Zr2TiNbN4 (space group P3m1)
functional: DFT (LDA)
energy of formation: -1.9 eV per atom

Zr2NbIr (space group Ama2)
functional: GAM
energy of formation: -0.3 eV per atom